Computed values

| Compound | Case | Theory | Remark | Passivation reaction energy (negative if exothermic) exchanging atoms with graphite and H2 molecules (Fermi level at mid-gap of Si) [eV] | Passivation reaction energy (negative if exothermic) from CH4, releasing 1/2 H2 (Fermi level at mid-gap of Si) [eV] |
|---|---|---|---|---|---|
| O dangling bond (backed by one Si) with added CH3 near the interface of SiO2 on Si(001) | depth in a-SiO$_2$ = 4.0 Å, relative to interface 1 | r2SCAN meta-GGA | one site in one model; the site was built around H, so may be tight; a lower structure may be missing; not checked against measurements | -1.25 | -0.01 |